DFT results

When a free-standing (011) film of 8 cation layers cut from polar orthorhombic (Pca21) Hf0.5Zr0.5O2 (polar axis c, Hf and Zr in alternate planes, at +1.5% biaxial strain, bare) is calculated with r2SCAN+rVV10 (remark: not checked against measurements; it may have no barrier to the lower form; only metastable), the average bond length of 2-fold coordinated O at the positive polar surface is 2.01 Å, the mean Bader charge q_B of μ_2-O at the surface on the positive side of the polarization is -1.26 e, the average bond length of 3-fold coordinated O at the positive polar surface is 2.17 Å and the mean Bader charge q_B of μ_3-O at the surface on the positive side of the polarization is -1.34 e.